crystal; symmetry; system; method; adsorption energy of O from the exchange-correlation functional chosen for this run [eV]
(001)-oriented Ba3Sb2O6 surface; P-1, no. 2; -; r²SCAN; 1.68
(10-14)-oriented dolomite-type BaTi(BO3)2 surface; -; slab: large; r²SCAN; 3.29